orthorhombic TaNbO5 (Pmc2_1, No. 26) | revPBE (remark: doubtful: it includes the strain energy of another functional's geometry) | alloy formation enthalpy from the Pbam parent compounds Ta2O5 and Nb2O5: 1.704 meV atom⁻¹